Computed values

| formula | space group | case | method | remark | result |
|---|---|---|---|---|---|
| the aqueous cleavage of the Si-N bond of Si(NH2)3-NHSiH3 (a cluster model of silicon nitride) by OH⁻ with N(CH3)4⁺ | - | 3 further explicit waters, etchant at 1 mol/L, its parts already together, associative path | ωB97M-V/C-PCM//B3LYP-D4 | this method missed its lab check | Gibbs energy change ΔG for forming the prereaction complex from the separated reactants at 25 °C 29.7 kJ/mol; Gibbs free energy change at 25 °C from the separated reactants to transition state 1 (Si-O bond-forming step) 74.9 kJ/mol; relative free energy ΔG of the adduct IM1 at 25 °C (separated reactants taken as zero) 39.0 kJ/mol; free energy of the hydrogen-transfer transition state TS2 with respect to the isolated reactants at 25 °C 35.5 kJ/mol; Gibbs free energy of the second intermediate (adduct) relative to the separated reactants at 25 °C 26.9 kJ/mol; G(INT3, adduct) − G(separated reactants) at 25 °C 81.2 kJ/mol |
| yttrium monosilicide | Cmcm | interstitial oxygen atom | r²SCAN | - | ΔV_rel, 192-site supercell 6.6 Å3; separation between the defect atom and its nearest Y neighbour 2.23 Å; Bader charge on the O point-defect atom -1.42 e |
| otherwise clean Si(001)-2×1, strained by −3.0% in its plane | - | reaction SiH2* → SiH* + H* (decomposition of an adsorbed fragment; the group's H moves to a surface Si atom that is bonded to its site) bridging neighbouring atoms of two dimers in one row (Si and Si), 2.22 nm² cell | r²SCAN+rVV10 | a state with two lone dangling bonds may have a lower, spin-polarized form; its electronic state is in doubt | H-Si bond length of the newly formed bond in the product 1.49 Å |
| aqueous cleavage of the Ge-Si bond of Ge(OSiH3)2(SiH3)-SiH3 (a cluster model of SiGe under its native oxide) by HF | - | 3 additional explicit water molecules, 1 M etchant, associative mechanism | ωB97M-V/C-PCM//B3LYP-D4 | this method missed its lab check; ωB97M-V's barriers for Ge and SiGe are far above those from measured etch rates | ΔG‡(25 °C, largest rise from reactants or any earlier minimum) 171.0 kJ/mol; log10 of the per-bond transition state theory rate in s⁻¹ at 25 °C in 1 M etchant -17.2 |